Simulation summary

r²SCAN gives CuAl2-type iron distannide a ratio of the second-greatest to the greatest of the three principal plasma energies of 1, a share of sunlight that a flat surface absorbs of 37 %, a transmittance of daylight through a film 200 nm thick of 0.00 %, a plasmonic quality −ε1/ε2 at 555 nm of 0.00, a reflectance at 555 nm of 62 % and a contrast of the reflectance between polarisations at 555 nm of 2 points.

DD-RSH-CAM with spin-orbit coupling predicts that wurtz-stannite Cu2HgSiS4 has a computed band gap of 2.14 eV.

r²SCAN gives Fe14CoGa (Cmmm, #65) (wavelength: 633, thickness: 10) a yellowness b* of 3, a chroma C* of 3, a share of sunlight that a flat surface absorbs of 38 %, a transmittance of daylight through a film 10 nm thick of 26 %, a width of the hyperbolic range of photon energy of 0.00 eV and a contrast of the reflectance between polarisations at 633 nm of 1 points.

HSE06 with spin-orbit coupling predicts that MgZn2Te3 (Cc, #9) has a share of Rashba's pattern in the conduction edge's spins in HSE06 of 0.00 %, a valley splitting of the valence edge in HSE06 of 0.000 meV and an excess of the least direct gap over the band gap with spin-orbit coupling in HSE06 of 0.00 eV.

r²SCAN gives barium aluminum borate difluoride (P-62c, #190) a lattice thermal conductivity along a at 300 K by the Boltzmann equation in r2SCAN of 3.16 W/(m K), a lattice thermal conductivity along b at 300 K by the Boltzmann equation in r2SCAN of 3.16 W/(m K), a lattice thermal conductivity along c at 300 K by the Boltzmann equation in r2SCAN of 2.74 W/(m K), a free path beyond which half of the heat is carried at 300 K by the Boltzmann equation in r2SCAN of 14.9 nm, a mean lattice thermal conductivity with one isotope of each element at 300 K by the Boltzmann equation in r2SCAN of 3.06 W/(m K) and a share of the heat-carrying phonons' scattering that is by four-phonon collisions at 300 K by the Boltzmann equation in r2SCAN of 14.1 %.

r²SCAN predicts that TbNiGa (Pnma, #62) (remark: 4f moments left out) has a net moment of 0.00 μB per atom.

r2SCAN+U with the gap of HSE06, with independent particles predicts that Cu2Mg(PO4)2 (P21/c) (gap: HSE06, wavelength: 248, period: 100, width: 30, height: 150) has a film's refractive index n at 248 nm of 1.75 and a film's extinction coefficient k at 248 nm of 0.29.

r2SCAN's bands fitted to HSE06's (with spin-orbit coupling) predicts that K2AgTaTe4 (Fddd) has a band gap of the bands used, in HSE06 with spin-orbit coupling of 1.96 eV.

r2SCAN+rVV10 predicts that MnIn2F6 (Imma, #74) has a volume of 18.3 Å³ per atom.

r²SCAN predicts that a (001) slab of Sr2RuN2 (I4/mmm, #139) has a work function of 1.55 eV.

r2SCAN+rVV10 predicts that ZnGaAsS (R3m, #160) has a density of 4.78 g/cm³, an energy above competing phases of 41 meV/atom and a cohesive energy of 3.38 eV/atom.

r²SCAN predicts that a (0001) slab of Ba3IrN3 (P6_3/m, #176) has a work function of 2.50 eV.

r²SCAN predicts that Fe5SiB2 (I4/mcm, #140) has a volume of 9.9 Å³ per atom.

r²SCAN gives TiV3 (Fm-3m, #225) a net moment of 0.22 μB per atom.

GGA-PBEsol gives YScZn (P4/nmm) a shear modulus of 33 GPa and a Young's modulus of 84 GPa.

r²SCAN predicts that PbLaO (P4/nmm, #129) has a volume of 24.3 Å³ per atom.